- BaCdH4 (Cmc21): r2SCAN meta-GGA ΔHf -0.30 eV per atom